First-principles data

compound	symmetry	theory	remark	ΔHf [eV per atom]
Ca₃Nb₂O₈	C2/m, monoclinic	vdW-DF-C09	doubtful: it relaxed to a cell whose proportions differ from the given one's by over 8%	-3.13
ZrTaNbRu₃	P4mm, tetragonal	DFT-PBEsol	-	-0.36
BaNi₂SbAs	I4mm, tetragonal	DFT (LDA)	doubtful: it includes the strain energy of another functional's geometry	-0.60
TlAlO₂	P6₃/mmc, hexagonal	MS0	-	-2.09